Relaxed structures from a DFT study of Cu on Al's site at the Al core of the 30° Shockley partial in AlAs (F-43m)

They can include metastable forms and reference structures, such as a clean host or a free molecule. Learned potentials proposed many of the starting structures, and made any amorphous part.

The defect in the perfect supercell (Al287As288Cu, net moment 2 μB), relaxed in r2SCAN:
576
Lattice="20.8685 -19.675 0 20.8685 19.675 0 0 0 16.0646" pbc="T T T"
As 20.868 -17.219 -0.001
Al 23.187 -16.398 0
As 16.231 -13.942 -0.002
As 23.188 -13.938 0.001
Al 18.55 -13.12 0
Al 25.507 -13.118 0.002
As 18.55 -10.66 0
As 25.507 -10.659 0.003
Al 13.913 -9.84 -0.001
Al 20.87 -9.839 0.002
Al 27.827 -9.837 0.006
As 13.913 -7.38 0
As 20.87 -7.379 0.002
As 27.823 -7.38 0.011
Al 9.275 -6.56 -0.001
Al 16.232 -6.559 0.001
Al 23.19 -6.559 0.003
Al 30.15 -6.566 0.016
As 9.275 -4.1 -0.001
As 16.231 -4.1 0.001
As 23.188 -4.1 0.002
As 30.14 -4.106 0.009
Al 11.594 -3.28 0
Al 18.55 -3.279 0.002
Al 25.507 -3.281 0.003
As 4.637 -0.821 -0.001
As 11.594 -0.82 0.001
As 18.549 -0.82 0.001
As 25.506 -0.822 0.001
Al 6.956 -0.001 0
Al 13.912 0.001 0.001
Al 20.869 0 0.001
Al 27.826 -0.004 0
As 6.956 2.459 0.001
As 13.912 2.461 0.001
As 20.868 2.459 -0.001
As 27.825 2.456 -0.001
Al 9.275 3.279 0.002
Al 16.229 3.284 -0.001
Al 23.187 3.278 -0.001
As 9.275 5.738 0.004
Al 11.593 6.558 0.004
As 11.59 9.016 0.011
Al 19.709 -16.398 2.007
As 19.71 -13.939 2.008
As 26.665 -13.939 2.011
Al 15.072 -13.12 2.007
Al 22.028 -13.118 2.009
As 15.072 -10.66 2.007
As 22.029 -10.659 2.01
As 28.982 -10.66 2.015
Al 10.435 -9.84 2.006
Al 17.391 -9.839 2.008
Al 24.348 -9.839 2.012
As 10.435 -7.38 2.006
As 17.392 -7.38 2.009
As 24.346 -7.38 2.013
As 31.293 -7.38 2.032
Al 12.754 -6.56 2.008
Al 19.71 -6.559 2.01
Al 26.664 -6.559 2.018
Al 33.614 -6.569 2.02
As 5.796 -4.101 2.006
As 12.753 -4.1 2.008
As 19.709 -4.099 2.01
As 26.664 -4.1 2.013
As 33.618 -4.107 2.015
Al 8.115 -3.281 2.007
Al 15.072 -3.279 2.009
Al 22.028 -3.28 2.01
Al 28.983 -3.282 2.014
Al 35.934 -3.285 2.003
As 1.158 -0.823 2.006
As 8.115 -0.821 2.008
As 15.071 -0.82 2.009
As 22.028 -0.821 2.009
As 28.983 -0.823 2.009
As 35.939 -0.825 2.006
Al 3.477 -0.003 2.007
Al 10.434 -0.001 2.009
Al 17.39 0.001 2.009
Al 24.347 -0.002 2.009
Al 31.305 -0.015 2.003
Al 38.257 -0.004 2.006
As 31.305 2.448 2.003
As 3.477 2.457 2.008
As 10.434 2.459 2.01
As 17.389 2.461 2.007
As 24.347 2.458 2.008
As 38.259 2.456 2.006
Al 5.796 3.277 2.009
Al 12.753 3.279 2.01
Al 19.709 3.28 2.007
Al 26.666 3.277 2.007
Al 33.622 3.272 2.005
As 12.752 5.738 2.011
As 19.708 5.739 2.005
As 26.666 5.736 2.006
As 33.622 5.733 2.006
Al 8.114 6.557 2.012
Al 15.068 6.564 2.003
Al 22.027 6.558 2.005
Al 28.985 6.554 2.006
As 15.065 9.026 2.003
As 22.026 9.017 2.003
As 28.985 9.014 2.005
Al 10.431 9.838 2.018
Al 17.384 9.84 2
Al 24.345 9.836 2.004
As 17.367 12.298 1.986
As 24.344 12.295 2.002
Al 19.694 13.115 1.993
Al 26.664 13.114 2.005
As 19.705 15.574 2.002
Al 22.025 16.393 2.004
As 20.868 -17.218 4.015
Al 23.187 -16.398 4.016
As 16.232 -13.938 4.015
As 23.187 -13.938 4.017
Al 18.55 -13.118 4.016
Al 25.506 -13.118 4.019
As 11.595 -10.66 4.014
As 18.551 -10.659 4.017
As 25.505 -10.659 4.02
Al 13.913 -9.839 4.015
Al 20.869 -9.838 4.018
Al 27.823 -9.839 4.023
As 13.914 -7.38 4.016
As 20.869 -7.379 4.019
As 27.819 -7.38 4.027
Al 9.275 -6.561 4.014
Al 16.233 -6.559 4.017
Al 23.188 -6.559 4.022
Al 30.137 -6.56 4.033
As 9.275 -4.101 4.015
As 16.231 -4.099 4.017
As 23.187 -4.1 4.02
As 30.141 -4.1 4.022
As 37.098 -4.101 4.011
Al 4.636 -3.281 4.013
Al 11.594 -3.28 4.016
Al 18.55 -3.279 4.018
Al 25.506 -3.28 4.021
Al 32.46 -3.281 4.017
As 4.637 -0.822 4.015
As 11.594 -0.821 4.017
As 18.549 -0.819 4.017
As 25.506 -0.821 4.018
As 32.462 -0.822 4.016
As 39.418 -0.822 4.013
Al -0.001 -0.002 4.014
Al 6.956 -0.002 4.016
Al 13.912 0 4.017
Al 20.869 0 4.017
Al 27.825 -0.002 4.017
Al 34.781 -0.003 4.013
As 6.956 2.458 4.017
As 13.912 2.459 4.018
As 20.868 2.459 4.016
As 27.825 2.457 4.015
As 34.782 2.456 4.014
Al 9.274 3.278 4.018
Al 16.23 3.281 4.015
Al 23.187 3.278 4.016
Al 30.145 3.273 4.013
Al 37.1 3.277 4.014
As 9.274 5.737 4.02
As 16.229 5.741 4.013
As 23.187 5.737 4.014
As 30.145 5.733 4.013
Al 11.593 6.558 4.02
Al 18.548 6.559 4.012
Al 25.506 6.556 4.014
Al 32.463 6.555 4.014
As 11.592 9.016 4.023
As 18.547 9.019 4.009
As 25.506 9.016 4.012
Al 13.911 9.836 4.017
Al 20.866 9.837 4.01
Al 27.825 9.834 4.013
As 13.912 12.293 4.024
As 20.861 12.296 4.003
As 27.825 12.294 4.013
Al 16.227 13.115 4.006
Al 23.182 13.115 4.008
As 23.186 15.574 4.012
Al 18.548 16.393 4.012
Al 19.71 -16.397 6.023
As 19.71 -13.938 6.024
As 26.666 -13.937 6.026
Al 15.073 -13.118 6.023
Al 22.028 -13.118 6.026
As 15.073 -10.659 6.024
As 22.028 -10.658 6.027
As 28.984 -10.658 6.029
Al 10.435 -9.841 6.023
Al 17.392 -9.838 6.025
Al 24.347 -9.839 6.029
As 10.434 -7.381 6.023
As 17.392 -7.379 6.026
As 24.346 -7.379 6.031
As 31.301 -7.379 6.036
Al 12.753 -6.56 6.024
Al 19.712 -6.558 6.028
Al 26.665 -6.559 6.034
Al 33.619 -6.558 6.021
As 5.797 -4.101 6.022
As 12.753 -4.1 6.025
As 19.709 -4.099 6.027
As 26.665 -4.1 6.029
As 33.621 -4.099 6.022
Al 8.115 -3.281 6.023
Al 15.072 -3.279 6.026
Al 22.029 -3.28 6.028
Al 28.984 -3.28 6.029
Al 35.94 -3.282 6.019
As 1.16 -0.821 6.022
As 8.115 -0.821 6.024
As 15.071 -0.82 6.026
As 22.028 -0.82 6.026
As 28.984 -0.821 6.026
As 35.941 -0.822 6.021
Al 3.478 -0.001 6.023
Al 10.434 -0.001 6.025
Al 17.39 0.002 6.025
Al 24.347 -0.001 6.026
Al 31.302 -0.001 6.023
Al 38.259 -0.002 6.021
As 3.478 2.458 6.024
As 10.434 2.458 6.026
As 17.389 2.462 6.024
As 24.347 2.458 6.024
As 31.304 2.458 6.023
As 38.26 2.458 6.022
Al 5.797 3.278 6.025
Al 12.752 3.279 6.026
Al 19.709 3.28 6.023
Al 26.666 3.277 6.024
Al 33.623 3.277 6.022
As 12.753 5.738 6.027
As 19.708 5.739 6.021
As 26.666 5.736 6.022
As 33.623 5.737 6.022
Al 8.116 6.558 6.028
Al 15.072 6.557 6.024
Al 22.027 6.558 6.021
Al 28.985 6.553 6.022
As 15.073 9.014 6.022
As 22.027 9.017 6.018
As 28.985 9.013 6.022
Al 10.435 9.837 6.031
Al 17.39 9.837 6.019
Al 24.346 9.836 6.02
As 17.394 12.295 6.011
As 24.345 12.295 6.016
Al 19.71 13.115 6.015
Al 26.664 13.114 6.02
As 19.71 15.575 6.019
Al 22.028 16.394 6.021
As 20.87 -17.216 8.031
Al 23.188 -16.396 8.032
As 16.233 -13.937 8.031
As 23.189 -13.937 8.033
Al 18.551 -13.117 8.032
Al 25.507 -13.117 8.035
As 11.594 -10.66 8.031
As 18.552 -10.658 8.034
As 25.508 -10.658 8.036
Al 13.913 -9.839 8.032
Al 20.871 -9.838 8.035
Al 27.827 -9.838 8.038
As 13.913 -7.38 8.033
As 20.873 -7.378 8.037
As 27.829 -7.378 8.041
Al 9.274 -6.56 8.031
Al 16.232 -6.559 8.034
Al 23.193 -6.559 8.04
Al 30.149 -6.559 8.046
As 9.275 -4.101 8.032
As 16.231 -4.099 8.034
As 23.189 -4.099 8.037
As 30.145 -4.1 8.036
As 37.102 -4.101 8.025
Al 4.638 -3.28 8.03
Al 11.593 -3.28 8.033
Al 18.55 -3.278 8.035
Al 25.508 -3.281 8.038
Al 32.464 -3.28 8.029
As 4.638 -0.821 8.031
As 11.593 -0.82 8.033
As 18.549 -0.818 8.034
As 25.507 -0.821 8.035
As 32.463 -0.821 8.03
As 39.42 -0.821 8.029
Al 0.001 -0.001 8.03
Al 6.957 -0.001 8.032
Al 13.912 0.001 8.034
Al 20.868 0 8.034
Al 27.826 -0.002 8.035
Al 34.782 -0.001 8.029
As 6.957 2.459 8.033
As 13.912 2.461 8.035
As 20.868 2.46 8.032
As 27.825 2.457 8.033
As 34.782 2.458 8.03
Al 9.275 3.28 8.034
Al 16.23 3.282 8.034
Al 23.187 3.279 8.032
Al 30.145 3.273 8.033
Al 37.101 3.278 8.03
As 9.276 5.739 8.035
As 16.23 5.742 8.034
As 23.186 5.738 8.03
As 30.145 5.734 8.032
Al 11.594 6.561 8.035
Al 18.549 6.558 8.03
Al 25.506 6.557 8.03
Al 32.463 6.555 8.031
As 11.595 9.019 8.038
As 18.55 9.017 8.027
As 25.505 9.016 8.029
Al 13.915 9.839 8.03
Al 20.869 9.837 8.027
Al 27.825 9.835 8.03
As 13.92 12.294 8.011
As 20.873 12.296 8.023
As 27.823 12.294 8.029
Al 16.235 13.114 8.019
Al 23.19 13.115 8.026
As 23.188 15.575 8.028
Al 18.551 16.394 8.027
Al 19.711 -16.396 10.039
As 19.711 -13.937 10.04
As 26.668 -13.936 10.042
Al 15.073 -13.12 10.04
Al 22.03 -13.116 10.042
As 15.073 -10.66 10.04
As 22.032 -10.657 10.043
As 28.989 -10.655 10.045
Al 10.434 -9.84 10.039
Al 17.391 -9.839 10.041
Al 24.352 -9.837 10.045
As 10.434 -7.38 10.039
As 17.392 -7.379 10.042
As 24.359 -7.378 10.05
As 31.321 -7.374 10.049
Al 12.753 -6.56 10.04
Al 19.71 -6.559 10.043
Al 33.65 -6.566 10.028
As 5.797 -4.1 10.039
As 12.753 -4.1 10.041
As 19.709 -4.099 10.043
As 26.669 -4.1 10.046
As 33.627 -4.103 10.028
Al 8.116 -3.28 10.04
Al 15.071 -3.279 10.042
Al 22.028 -3.279 10.044
Al 28.989 -3.283 10.045
Al 35.942 -3.281 10.033
As 1.161 -0.82 10.038
As 8.116 -0.82 10.04
As 15.071 -0.819 10.042
As 22.028 -0.82 10.042
As 28.985 -0.824 10.043
As 35.943 -0.821 10.035
Al 3.479 0 10.039
Al 10.434 0.001 10.041
Al 17.39 0.002 10.042
Al 24.347 -0.001 10.042
Al 31.306 -0.012 10.041
Al 38.26 -0.001 10.036
As 3.479 2.459 10.04
As 10.435 2.461 10.042
As 17.389 2.462 10.042
As 24.346 2.459 10.04
As 31.305 2.45 10.042
As 38.261 2.458 10.038
Al 5.798 3.28 10.041
Al 12.753 3.284 10.043
Al 19.709 3.28 10.04
Al 26.666 3.277 10.04
Al 33.623 3.274 10.039
As 12.753 5.744 10.045
As 19.708 5.74 10.039
As 26.665 5.737 10.039
As 33.622 5.734 10.039
Al 8.118 6.561 10.043
Al 15.07 6.568 10.043
Al 22.027 6.558 10.038
Al 28.984 6.555 10.039
As 15.069 9.029 10.044
As 22.027 9.018 10.037
As 28.984 9.015 10.038
Al 10.439 9.843 10.047
Al 17.39 9.84 10.034
Al 24.345 9.837 10.037
As 17.401 12.296 10.022
As 24.345 12.296 10.037
Al 19.715 13.116 10.03
Al 26.665 13.115 10.038
As 19.712 15.575 10.034
Al 22.029 16.395 10.036
Al 26.683 -6.558 10.054
As 20.87 -17.216 12.047
Al 23.189 -16.395 12.048
As 16.232 -13.94 12.048
As 23.191 -13.936 12.05
Al 18.551 -13.119 12.048
As 11.594 -10.661 12.047
As 18.551 -10.659 12.049
Al 13.913 -9.84 12.048
As 13.913 -7.38 12.048
Al 9.275 -6.56 12.047
Al 16.231 -6.559 12.05
As 9.275 -4.1 12.048
As 16.231 -4.1 12.05
As 37.104 -4.104 12.035
Al 4.637 -3.28 12.047
Al 11.594 -3.279 12.049
Al 32.478 -3.311 12.049
As 4.638 -0.82 12.047
As 11.594 -0.82 12.049
As 18.549 -0.819 12.05
As 39.419 -0.822 12.044
Al 0.001 -0.001 12.046
Al 6.957 0.001 12.049
Al 13.912 0.002 12.05
Al 20.868 0 12.05
Al 34.782 -0.009 12.044
As 6.958 2.461 12.049
As 20.868 2.459 12.048
As 27.825 2.456 12.048
As 34.782 2.453 12.047
Al 16.23 3.285 12.05
Al 23.187 3.279 12.048
Al 30.145 3.272 12.048
Al 37.1 3.274 12.046
As 23.187 5.738 12.046
As 30.144 5.733 12.047
Al 18.548 6.562 12.047
Al 25.506 6.557 12.047
Al 32.463 6.554 12.047
As 18.546 9.021 12.046
As 25.505 9.016 12.046
Al 20.865 9.838 12.045
Al 27.824 9.835 12.046
Al 13.91 9.892 12.048
As 20.864 12.297 12.045
As 27.825 12.295 12.046
Al 16.215 13.109 12.017
Al 23.184 13.115 12.046
As 23.187 15.575 12.045
Al 18.55 16.394 12.041
Al 25.51 -13.115 12.051
As 25.513 -10.655 12.053
Al 20.87 -9.838 12.05
Al 27.835 -9.834 12.054
As 20.871 -7.379 12.051
As 27.855 -7.376 12.065
Al 23.191 -6.559 12.053
Al 30.196 -6.559 12.077
As 23.189 -4.1 12.052
As 30.15 -4.101 12.053
Al 18.55 -3.279 12.05
Al 25.508 -3.281 12.053
As 25.507 -0.821 12.05
As 32.468 -0.838 12.052
Al 27.826 -0.003 12.051
As 13.912 2.462 12.05
Al 9.277 3.283 12.05
As 9.279 5.744 12.051
As 16.228 5.745 12.05
Al 11.597 6.572 12.052
As 11.601 9.034 12.056
As 13.893 12.352 12.055
Cu 33.66 -6.607 14.026
Al 35.93 -3.313 14.042
As 17.37 12.301 14.041
Al 19.694 13.115 14.05
Al 19.708 -16.401 14.055
As 19.709 -13.941 14.056
As 26.671 -13.932 14.059
Al 15.072 -13.121 14.055
Al 22.029 -13.119 14.057
As 15.072 -10.661 14.056
As 22.03 -10.659 14.058
As 28.995 -10.645 14.063
Al 10.435 -9.84 14.055
Al 17.391 -9.839 14.057
Al 24.35 -9.838 14.06
Al 31.323 -9.813 14.069
As 10.435 -7.38 14.055
As 17.391 -7.38 14.057
As 24.353 -7.379 14.06
As 31.361 -7.349 14.107
Al 12.753 -6.56 14.056
Al 19.71 -6.559 14.059
Al 26.675 -6.56 14.063
As 33.62 -4.173 14.051
As 5.797 -4.1 14.055
As 12.753 -4.1 14.057
As 19.709 -4.1 14.058
As 26.668 -4.101 14.06
Al 8.116 -3.28 14.056
Al 15.072 -3.279 14.058
Al 22.028 -3.28 14.059
Al 28.99 -3.285 14.062
As 1.159 -0.821 14.054
As 8.116 -0.82 14.056
As 15.072 -0.819 14.058
As 22.028 -0.821 14.058
As 28.985 -0.825 14.058
As 35.933 -0.839 14.051
Al 3.479 0 14.055
Al 10.435 0.001 14.057
Al 17.39 0.002 14.058
Al 24.347 -0.001 14.058
Al 31.306 -0.014 14.056
Al 38.256 -0.013 14.053
As 31.305 2.449 14.055
As 38.256 2.45 14.054
As 3.48 2.46 14.056
As 10.435 2.461 14.058
As 17.389 2.462 14.057
As 24.346 2.458 14.056
Al 5.8 3.282 14.057
Al 12.753 3.284 14.058
Al 19.709 3.281 14.056
Al 26.665 3.277 14.056
Al 33.622 3.272 14.055
As 12.753 5.744 14.059
As 19.708 5.74 14.055
As 26.665 5.736 14.055
As 33.622 5.733 14.055
Al 8.124 6.565 14.06
Al 15.067 6.576 14.055
Al 22.027 6.558 14.054
Al 28.984 6.554 14.055
As 15.06 9.038 14.054
As 22.026 9.018 14.053
As 28.985 9.014 14.054
Al 17.382 9.844 14.052
Al 24.345 9.836 14.053
As 24.345 12.296 14.053
Al 26.664 13.115 14.054
As 19.706 15.574 14.051
Al 22.026 16.394 14.053
Al 16.178 13.113 16.035
As 11.594 -10.661 16.063
As 37.091 -4.104 16.058
Al 4.636 -3.281 16.062
Al 32.469 -3.323 16.055
As 32.466 -0.846 16.057
As 39.416 -0.825 16.062
Al 34.779 -0.014 16.061
As 34.781 2.449 16.061
Al 30.145 3.272 16.062
Al 37.099 3.272 16.063
As 16.228 5.745 16.061
As 23.187 5.738 16.062
As 30.145 5.733 16.062
Al 18.548 6.561 16.062
Al 25.506 6.557 16.062
Al 32.463 6.554 16.063
As 18.546 9.02 16.058
As 25.506 9.016 16.061
Al 20.864 9.837 16.06
Al 27.825 9.835 16.062
Al 13.896 9.865 16.06
As 13.835 12.326 16.052
As 20.861 12.296 16.055
As 27.825 12.294 16.062
Al 23.182 13.115 16.059
As 23.185 15.574 16.061
Al 18.544 16.39 16.058
Al 20.867 19.671 16.062
